The band of the N-H stretch of weakly hydrogen-bonded NH bonded to Hf and Si (one mode per cell) at the reacting site after the step N-Hf(NH2)(NMe2)2* + NH3 → N-Hf(NH2)2(NMe2)* + HNMe2 (earlier: Hf(NMe2)4 binds at N-H and loses NMe2 as HNMe2, then NH3 replaces the grafted group's NMe2 with NH2, releasing HNMe2) on β-Si3N4(0001) with 6.0 NH2 and 6.0 NH per nm² (1.5 nm² cell) was studied in DFT (PBEsol) (remark: another conformer than in r2SCAN+rVV10; the product may have lower forms), where its mean length of the stretching bonds equals 1.024 Å.
Within hybrid DFT (HSE06), Zr_Al in ordered Ga0.75Al0.25P [P-43m] (ordered phase of the alloy) (remark: this method missed its lab check on levels) is found to have a zero phonon line (hole capture at charge 0) of 1.43 eV, a relaxation energy (hole capture at charge 0) of 0.11 eV, an emission peak if radiative (hole capture at charge 0) of 1.32 eV and an emission width at 300 K (hole capture at charge 0) of 0.18 eV.
Within DFT (LDA), a perovskite cell of 8 SrHfO3 units with 4 of its hafnium atoms replaced by tin (one stress-free quasi-random supercell, space group: P-1, pseudocubic axes: a ≤ b ≤ c, single domain, temperature: 0 K, strain: fixed) (remark: not checked against measurements) is found to have a permittivity between fields of ±1 MV/cm (along a) of 21.1, a polarization induced by 1 MV/cm (along a) of 1.78 μC/cm² and an energy density stored at 1 MV/cm (along a) of 0.89 J/cm³.
Within HSE06-D3(BJ)//r2SCAN+rVV10, the reaction O-H* + O-Sn(iPr)(NMe2)2* → (O)2Sn(iPr)(NMe2)* + HNMe2 (later ligand exchange; following O-H* + Sn(iPr)(NMe2)3 → O-Sn(iPr)(NMe2)2* + HNMe2; the grafted Sn is bonded to one O of the surface) on amorphous SiO2 with 4.1 OH per nm² (1.45 nm² cell) (remark: not checked against measurements; may be largely strain; one patch of a glass that a learned potential made) is found to have a reaction energy (to the separated products) of 0.57 eV, a reaction energy (to the adsorbed products, before desorption) of -0.10 eV and a desorption energy of the gaseous product of 0.67 eV.
Al(111) with 25% of its top-layer atoms replaced by Mo was studied in RPBE (remark: the added element's arrangement is assumed), where its work function equals 4.04 eV.
A Zn atom (bonded to 4 O at 1.97 to 2.06 Å) in a-In–Ga–Zn–O with cation ratio In:Ga:Zn = 2:1:3 (quenched structure 4, no defects) was studied in DFT (r2SCAN) (remark: such values missed their lab check; a learned potential made the glass), where its quadrupole coupling C_Q of ⁶⁷Zn equals -10.6 MHz and its field-gradient asymmetry η equals 0.82.
Within PBE0-D3(BJ)//ωB97X-D3(BJ), the homogeneous gas reaction MoO2Br2 + HBr → MoO(OH)Br3 (addition route) (remark: not checked against measurements; part of the path wasn't followed, so the barrier may be higher) is found to have an activation enthalpy at 298 K (from separated reactants, singlet path) of 43.3 kJ/mol.
The (Ga_Si + H_i) complex in zincblende Si0.5Ge0.5 (an ordered alloy, charge -1, spin 1/2, about Cs symmetry, nucleus: Ge with 1 H at 1.72 Å, 2 Si at 2.36 Å and 1 Ga at 2.40 Å, 3.29 Å from the atom with the most spin) was studied in hybrid DFT (HSE06) (remark: this charge is never the stable one; probably depends on the cell's size; the isotropic part lacks core polarization), where its principal ⁷³Ge hyperfine value (smallest in size) equals -19.7 MHz, its principal ⁷³Ge hyperfine value (middle in size) equals -19.8 MHz and its principal ⁷³Ge hyperfine value (largest in size) equals -46.4 MHz.
A C atom (bonded to 3 H and N; one of 6 alike) of intact adsorbed ZrCp(NMe2)3 on bare NiSi(010), in the setting Pnma, whose b is the shortest axis (coverage 0.44 per nm²) was studied in r2SCAN on r2SCAN+rVV10 geometries (remark: the thin slab distorts; the surface is metastable, as it has a lower form; partly dissociated, with a bond stretched by over 18%), where its Bader charge of C (ground state) equals 0.37 e and its range of the initial-state C 1s shifts over the like atoms (highest less lowest) equals 0.56 eV.
An O atom (bonded to 2 In and 1 Ga; 3.71 Å from the defect) at an O vacancy holding one H (charge -1; as H on metal; the missing O was bonded to 2 In and 2 Ga; nearest metals Ga at 1.8 Å, In at 2.4 Å, Ga at 2.5 Å, In at 3.1 Å and In at 3.3 Å) in a-In–Ga–Zn–O with cation ratio In:Ga:Zn = 2:3:1 was studied in DFT (r2SCAN) (remark: not checked against measurements; a learned potential made the glass; it may ionize in a larger cell; metals trap two of the electrons, and in HSE06 such forms are almost never as stable as charge +1; without the cell's charged background, about 0.2 eV higher per unit of positive charge; with the core hole its sign may differ), where its initial-state O 1s binding-energy shift (relative to its element's mean in the defect-free film) equals 0.01 eV and its initial-state O 1s binding-energy shift (relative to the same atom without the defect) equals 0.02 eV.
Within G0W0@ωB97X-D3(BJ)//ωB97X-D3(BJ), gaseous Sb(SH)2 (name: bis(sulfanyl)antimony) (remark: not checked against measurements) is found to have a binding energy of occupied level 1 (counted from the highest, with levels of like energy grouped) of 7.5 eV, a binding energy of occupied level 2 (counted from the highest, with levels of like energy grouped) of 9.5 eV, a binding energy of occupied level 3 (counted from the highest, with levels of like energy grouped) of 9.9 eV, a binding energy of occupied level 4 (counted from the highest, with levels of like energy grouped) of 10.2 eV, a binding energy of occupied level 5 (counted from the highest, with levels of like energy grouped) of 10.5 eV and a binding energy of occupied level 6 (counted from the highest, with levels of like energy grouped) of 10.8 eV.
Within HSE06 + one-dimensional multiphonon theory, a vacancy of Si next to interstitial F in 4H-SiC [P63mc] (on the quasi-cubic site of Si, net spin 2 μB at charge -1 and 1 μB at charge -2) (remark: the spin is unsure; from an extrapolated curve; such values missed their lab check badly, and real capture can be far faster) is found to have a direct multiphonon capture cross-section at 300 K (electron capture at charge -1) of 2.8e-18 cm², a direct multiphonon capture cross-section at 150 K (electron capture at charge -1) of 6.8e-19 cm², a direct multiphonon capture cross-section at 450 K (electron capture at charge -1) of 5.3e-18 cm², a direct multiphonon capture coefficient at 300 K (electron capture at charge -1) of 5.5e-11 cm³/s and an activation energy of the capture cross-section near 300 K (electron capture at charge -1) of 0.05 eV.
Ir(C2H4)(ads) → Ir(ads) + C2H4(ads) on IrAl(110), mixed Al/Ir termination, AlCl precoverage 5.9 nm⁻² (periodic surface cell of 1.02 square nanometres) was studied in optB88-vdW//rev-vdW-DF2 (remark: the same calculation in rev-vdW-DF2 missed its lab check on clean surfaces' barriers; the layer rearranges into a higher form than its reference, and a lower one may exist; only an estimate, as no saddle converged), where its activation barrier from the adsorbed reactant equals 2.06 eV.
An O atom (bonded to C, and to Hf of the surface) of intact adsorbed CF3COOH on clean (-111)-oriented monoclinic HfO2 surface (adsorption density 0.76 nm⁻²) was studied in r2SCAN on r2SCAN+rVV10 geometries (remark: at best metastable, as a reacted form is lower; a bond of the surface opens), where its Bader charge of O (ground state) equals -1.27 e, its Bader charge of O (with the core hole, counting its charge) equals -0.72 e and its adsorbate's gain of Bader electrons with the core hole (which overstates the charge transfer) equals 0.32.
Mo migration by the vacancy mechanism in TiSi [Pnma] (on Ti's site, paired with a vacancy of Ti, axes b < c < a) was studied in RPBE on r2SCAN geometries (remark: the same calculation in r2SCAN missed its lab check), where its activation energy of diffusion at a fixed vacancy concentration equals 3.35 eV.
An N atom (bonded to 5 Ti at 2.04 to 2.08 Å; 2.2 Å from the defect's centre; 4.2 Å into the electrode from the electrode's other outer plane) at a Ti vacancy (4.2 Å into the electrode from the electrode's outer plane) in a stack of monoclinic HfO2(010) between TiN(001) electrodes was studied in LAK ΔSCF on r2SCAN geometries (remark: atoms' shifts narrowly missed their lab check; one small model of the interface; the stack has a lower, rebuilt form), where its core-level N 1s binding-energy shift (relative to the same atom without the defect) equals -0.59 eV.
Within PBE0-D3(BJ)//ωB97X-D3(BJ), the gas-phase formation of NbH4F and BH2F from NbH3F2 and BH3 via ligand exchange (remark: not checked against measurements) is found to have a reaction enthalpy at 298 K of 79.4 kJ/mol.
Vacancy-assisted palladium migration in AlRu [Pm-3m] (initial configuration Pd on Al site plus V(Al), ground-state pair has Pd shifted to the Ru site) was studied in RPBE on r2SCAN geometries (remark: not checked against measurements; a structure wasn't relaxed in its final electronic state; a lower, disordered structure isn't counted; the vacancy wasn't relaxed in its final electronic state), where its solute-vacancy binding energy (positive if they attract) equals 0.43 eV.
W on Sn's site in rutile SnO2 [P42/mnm] (charge +1, spin 1/2, about D2h symmetry, nucleus: W with 6 O at 1.95 to 1.99 Å, part of the defect and with the most spin) was studied in hybrid DFT (HSE06) (remark: sensitive to the k-mesh), where its net spin on the atom (in its Voronoi cell) equals 0.757 electrons, its net s spin on the atom (in its PAW sphere) equals 0.064 electrons, its net p spin on the atom (in its PAW sphere) equals 0.002 electrons, its net d spin on the atom (in its PAW sphere) equals 0.740 electrons and its net f spin on the atom (in its PAW sphere) equals 0.001 electrons.
Within PBEsol on HSE06 geometries, the (Si_Zr + V_O) complex in monoclinic ZrO2 [P21/c] (charge -1, spin 1/2, on the O site with 3 Zr at a mean 2.09 Å, about C1 symmetry, nucleus: O with 1 Si at 1.72 Å and 2 Zr at 2.11 to 2.15 Å, 1.72 Å from the atom with the most spin) is found to have an isotropic ¹⁷O hyperfine coupling a of -7.60 MHz, an axial ¹⁷O hyperfine coupling b (A∥ = a + 2b) of -1.80 MHz, a quadrupole coupling eQVzz/h of ¹⁷O of -2.22 MHz and a net spin on the atom (in its Voronoi cell) of 0.027 electrons.
Within DFT (r2SCAN), an O atom (bonded to 4 In; 3.48 Å from the defect) (the higher in shift of 2 such) at an O vacancy (charge +2; the missing O was bonded to 3 In; nearest metals In at 2.2 Å, In at 2.3 Å, In at 2.4 Å, In at 3.1 Å and In at 3.2 Å) in amorphous form of In2O3 (remark: not checked against measurements; a learned potential made the glass; without the cell's charged background, about 0.2 eV higher per unit of positive charge; with the core hole its sign may differ) is found to have an initial-state O 1s binding-energy shift (relative to its element's mean in the defect-free film) of 0.09 eV and an initial-state O 1s binding-energy shift (relative to the same atom without the defect) of -0.08 eV.
complex formation in water (C2H4NO2⁻ + [Al(H2O)6]³⁺ ⇌ [Al(C2H4NO2)(H2O)4]²⁺ + 2 H2O) (ligand, in any protonation state: glycinate) was studied in LC-ωPBE-D3(BJ)/SMD//B3LYP-D4 with no outer waters (remark: the same calculation in ωB97M-V/SMD missed its lab check; the method's mean absolute error on like measurements is 10.4 log units), where its log10 of the binding constant at 25 °C equals 21.1.
Mo impurity at the coincidence-matched Rh(111)/bilayer-graphene heterointerface (interfacial area of 0.81 nm² per solute, 13:16 surface-cell matching, rotated 13.9°, strains of -1.6% and -1.6% applied to the graphene) was studied in r2SCAN+rVV10 (remark: not checked against measurements; an idealized interface, with no sites tried inside the graphene; the host has moments that may be an artifact), where its free-surface segregation energy from a substitutional site in bulk Rh (negative if bound) (solute on the graphene fracture surface) equals 6.70 eV.
The reaction Ba* + CO(g) → Ba(CO)* at a top Ba atom (originally bonded to 7 F) on BaF2 surface with (111) orientation (in-plane supercell area: 1.48 nm2) was studied in rev-vdW-DF2//r2SCAN+rVV10 (remark: not checked against measurements), where its reaction energy of the ligand's uptake equals -0.16 eV.